reduced-density amorphous InGaZnO4 (ρ = 4.75 g cm⁻³), O atom (bonded to 2 In and 1 Zn at 1.89 to 2.10 Å), quenched sample no. 5, free of defects by LAK on r²SCAN geometries (remark: such values missed their lab check; a learned potential made the glass) => ¹⁷O quadrupole coupling constant (C_Q) 4.76 MHz